Calculated properties

According to r2SCAN+rVV10 on r2SCAN geometries, (111) cleavage with W replacing Ir atoms at the fracture plane in Ir (Fm-3m) (tungsten sheet concentration 3.91/nm², equivalent to 1 in every 4 primitive planar cells, neutral supercell, split at an interlayer distance of 2.22 Å) (remark: not checked against measurements) has a change in the rigid work of separation per W atom (from the pure crystal's) of 0.59 eV, a peak traction (in rigid separation, estimated at r2SCAN's peak opening) of 47.1 GPa and a relative change in the peak traction (from the pure crystal's, estimated at r2SCAN's peak opening) of 4.6 %.